DFT results

Pb3STeSe (C2, monoclinic) by PET-MAD-S 1.6 (machine-learned potential) => energy of mixing from Pb3SSe2 and Pb3STe2 in the C2/m structure 11.73 meV/atom
Ge7C5 (Cm, monoclinic), Al substitutional on Ge (Al_Ge) (site 5 of 7), 1 in 21 by r²SCAN+rVV10 (remark: doubtful: it includes the strain energy of another functional's geometry) => substitution energy -0.86 eV
(110) intermetallic LaZn4 surface (Cmcm, orthorhombic), 21.3 Å film by r²SCAN (remark: doubtful) => density of states within about 0.2 eV of the Fermi level 0.564 states/eV per atom
calcium gallium oxide CaGa4O7 (C2/c, monoclinic) by HSE (remark: doubtful: it includes the strain energy of another functional's geometry) => energy of formation -2.23 eV per atom
Zr2ZnN (R-3m) by r²SCAN+rVV10 => density of states within about 0.4 eV of the Fermi level 0.436 states/eV per atom
(11-20) WC-type tantalum(III) nitride surface, 5.9 Å film by r²SCAN+rVV10 => calculated band gap 0.00 eV [expt.: bulk TaN (ε, hexagonal B35): band gap = 0 eV (a metal, no gap)]
Hf3ZrS4Te4 (Pm) by r²SCAN+D3(BJ) => volume 26.7 Å³ per atom
Sb6S4Te5 (C2/m, monoclinic), nanosheet, 2 layers by rVV10 => electron affinity 4.95 eV